Computed values

pristine Cu(100), surface Cu atom (bonded to 8 Cu, and to Ge of the adsorbate; level with the adsorbate-free surface's top heavy atom) beside reacted GeH4 (split into GeH3 (on Cu) and H (on Cu)), at a coverage of 0.99/nm²; r2SCAN on r2SCAN+rVV10 geometries (remark: other products may be lower); Bader charge on Cu in the ground state 0.00 e; Bader charge of Cu with the core hole (hole charge included) 0.47 e
ZrSi2 [No. 63], diffusion of interstitial Cu, with b the longest axis and c the shortest; DFT-r2SCAN; QTAIM (Bader) net atomic charge of Cu at the saddle point -0.50 e; Cu magnetic moment at the saddle point 0 μB; relaxation volume ΔV_rel at the transition state 14.6 Å³; minimum Cu-Si distance at the transition state 2.25 angstrom; minimum Cu-Zr distance at the transition state 2.67 angstrom
monoclinic HfO2 [P21/c], Mg on Hf's site next to interstitial Cu, charge -3, atom: Cu with 4 O at 1.94 to 2.49 Å, 1 Mg at 2.53 Å and 3 Hf at 2.56 to 2.75 Å, part of the defect; DFT-r2SCAN; ground-state Bader charge of Cu -0.04 e
Al2Pt [No. 225], Cu_Al; DFT-r2SCAN; net Bader charge of copper 0.15 e; magnetic moment on the Cu atom 0 μB; trace of the relaxation volume tensor -2.4 Å³; minimum Cu-Pt distance 2.57 angstrom; minimum Cu-Al distance 2.92 angstrom
Al2Au [No. 225], Cu diffusing by the vacancy mechanism, substitutional on the Al site, paired with V_Al; DFT-r2SCAN; QTAIM (Bader) net atomic charge of Cu at the saddle point 0.07 e; Cu magnetic moment at the saddle point 0 μB; relaxation volume ΔV_rel at the transition state -1.4 Å³; minimum Cu-Au distance at the transition state 2.64 angstrom; minimum Cu-Al distance at the transition state 2.87 angstrom
SiC [P63mc], interstitial Cu at the single Shockley stacking fault (3,1) on (0001), 4H polytype, Zhdanov numbers counted towards the Si face, charge +1; r2SCAN (VASP); Bader atomic charge of Cu, minimum-energy site close to the fault's middle 0.3 e; shortest Cu-C distance on the lowest site near the fault's middle 1.963 angstrom
RuSi [No. 221], Cu diffusing by the vacancy mechanism, substitutional on the Ru site, paired with V_Ru; DFT-r2SCAN; QTAIM (Bader) net atomic charge of Cu at the saddle point -0.10 e; Cu magnetic moment at the saddle point 0 μB; relaxation volume ΔV_rel at the transition state 3.1 Å³; minimum Cu-Si distance at the transition state 2.44 angstrom; minimum Cu-Ru distance at the transition state 2.76 angstrom